Compound; Case; Theory; Remark; Vertical ionization potential [eV]; Adiabatic ionization energy [eV]; Vertical electron affinity [eV]; Adiabatic electron affinity [eV]
gaseous Rh(PF3)4; name: tetrakis(trifluorophosphine)rhodium; B2GP-PLYP-D3(BJ)//ωB97X-D3(BJ); not checked against measurements; 8.27; 6.95; 3.13; 4.14